Formula & Space group & Case & Method & Remark & Result \\
\hline
ZrMoGe$_{2}$Si$_{2}$ & C2/m & - & AM05 & - & density of states within about 0.2 eV of the Fermi level 0.315 states/eV per atom \\
Hf$_{3}$C$_{2}$F & P-3m1 & lattice fixed to that of Hf$_{3}$C$_{2}$N & r2SCAN-L & - & density of states within about 0.2 eV of the Fermi level 0.325 states/eV per atom \\
ScZr$_{2}$Si (scandium zirconium silicide) & I-4m2 & - & SCAN & - & density of states within about 0.2 eV of the Fermi level 0.903 states/eV per atom; mean Fermi velocity 2.715 10⁵ m/s \\
3R-niobium(IV) sulfide & R3m & sheared by +3% between the [11-20] and [0001] axes & DFT-LDA & - & density of states within about 0.2 eV of the Fermi level 0.940 states/eV per atom; mean Fermi velocity 2.297 10⁵ m/s \\
Ta-Ni-Rh-Zn compound TaNiRhZn & I-4m2 & lattice fixed to that of TaIrRhZn & r2SCAN meta-GGA & - & density of states within about 0.2 eV of the Fermi level 0.700 states/eV per atom; mean Fermi velocity 2.269 10⁵ m/s; largest spin moment on one atom 0.029 μB; Drude plasma energy (along c) 2.911 eV; resistivity times mean free path, ρλ (along c) 18.43 10⁻¹⁶ Ω m² \\
YPd6Si & P4/mmm & - & optB88-vdW & - & density of states within about 0.2 eV of the Fermi level 0.400 states/eV per atom \\
TaAu & P4/nmm & - & rev-vdW-DF2 & - & density of states within about 0.2 eV of the Fermi level 0.788 states/eV per atom; mean Fermi velocity 5.043 10⁵ m/s \\
VZrS$_{3}$Te & P3m1 & - & DFT-LDA & - & density of states within about 0.2 eV of the Fermi level 0.481 states/eV per atom; spin polarisation near the Fermi level 67.33 %; largest spin moment on one atom 1.113 μB \\
HfWCS & P-6m2 & - & HISS & - & density of states within about 0.2 eV of the Fermi level 0.360 states/eV per atom \\
Co2NiZnN & P4/mmm & - & r2SCAN+SOC & - & density of states within about 0.2 eV of the Fermi level 0.446 states/eV per atom; largest spin moment on one atom 1.419 μB; largest orbital moment on one atom, in size 0.019 μB \\
silver copper gallium arsenide Ag₄CuGaAs & #123 & fixed Pd₄CuGaAs cell & HSE06 hybrid DFT & - & density of states within about 0.2 eV of the Fermi level 0.255 states/eV per atom \\
CaCrMnP$_{2}$ (calcium chromium manganese phosphide) & I-4m2 & - & r2SCAN meta-GGA & doubtful: it relaxed to a cell whose proportions differ from the given one's by over 8% & density of states within about 0.2 eV of the Fermi level 0.501 states/eV per atom; spin polarisation near the Fermi level -27.99 %; largest spin moment on one atom 2.683 μB \\